| compound | case | functional | remark | result |
|---|---|---|---|---|
| gaseous Ir(Me-amd) | name: (N,N'-dimethylacetamidinato)iridium | binary-encounter-Bethe (BEB) theory on Hartree-Fock orbitals with an ωB97M-V threshold | not checked against measurements; Hartree-Fock's electronic state may differ from DFT's | total electron-impact ionization cross section at 8 eV 0.806 Å²; total electron-impact ionization cross section at 10 eV 2.15 Å²; total electron-impact ionization cross section at 12 eV 3.71 Å²; total electron-impact ionization cross section at 15 eV 6.10 Å²; total electron-impact ionization cross section at 20 eV 10.5 Å²; total electron-impact ionization cross section at 30 eV 16.9 Å² |
| stepwise complex formation reaction [FeF(H₂O)₅]²⁺ + F⁻ ⇌ [FeF₂(H₂O)₄]⁺ + H₂O in aqueous medium | - | r2SCAN-D4/SMD//B3LYP-D4 with 12 explicit outer waters | the same calculation in ωB97M-V/SMD missed its lab check; the method's mean absolute error on like measurements is 1.9 log units | log10 of the binding constant at 25 °C 5.6 |